CuInO₃ (R3m) by PBEsol → ΔEf -1.01 eV atom⁻¹